Simulation summary

crystal; symmetry; functional; magnetic moment [μB per atom]
Gd2MgCoO6; R-3, no. 148; r2SCAN+U; 0.00
TiCoRuSn; F-43m; r2SCAN; 0.00
CsFeCrCl6; C2, no. 5; r2SCAN+U+rVV10; 0.00
NiPt2Ag; R3m, no. 160; r2SCAN; 0.35
Cs3SrPu2Cl9; P-3m1; r2SCAN+rVV10; 0.80
In3UBr7; P1; r2SCAN+U; 0.18
BiMgFe2O6; R3; r2SCAN+U; 0.09
CsCu2F4; I41/a, no. 88; r2SCAN; 0.14